Simulation summary

| compound | case | method | kinetic energy of Si along the surface normal at t = 3.71 fs [eV] | kinetic energy of Si along the surface normal at t = 7.8 fs [eV] | kinetic energy of Si along the surface normal at t = 11.4 fs [eV] | kinetic energy of Si along the surface normal at t = 16.03 fs [eV] | kinetic energy of Si along the surface normal at t = 21.25 fs [eV] | kinetic energy of Si along the surface normal at t = 27.21 fs [eV] |
|---|---|---|---|---|---|---|---|---|
| α-cristobalite SiO2(101) with 4.9 F per nm² | recoil ejection of Si from the surface, kick along the outward normal to the Si atom, which has 4 Si-O bonds to the surface and lies 2.44 Å below the highest atom, 1.63 nm² cell at 0 K, one trajectory after a recoil of 32.23 eV | r2SCAN molecular dynamics | 27.66 | 22.21 | 20.15 | 16.06 | 12.62 | 9.28 |